| crystal | system | method | remark | result |
|---|---|---|---|---|
| glassy La2Si2O7 | one H2O molecule, at one cell's bottleneck, in a ring of 3 La, 1 Si and 4 O atoms, centred 1.66 Å from the nearest atom of the undisturbed glass, closest contact H to O 1.40 Å | r2SCAN on r2SCAN+rVV10 geometries | not checked against measurements; a learned potential made the glass; bonds of the glass change; for the intact gas, which may also react with the glass; a lower site may be missing | barrier to diffusion (highest point of the easiest path through the glass, relative to the lowest site) 1.70 eV |
| glassy Y2O3 | one N2 molecule | r2SCAN on r2SCAN+rVV10 geometries | not checked against measurements; a learned potential made the glass; in some cells the gas is partly an ion, which semilocal DFT favours, or a lower path may be missing, or counted from a lower form of the glass, or one of the path's saddles is unconfirmed, so the barrier may be too low | barrier to diffusion (highest point of the easiest path through the glass, relative to the lowest site, median over 5 cells) 2.51 eV |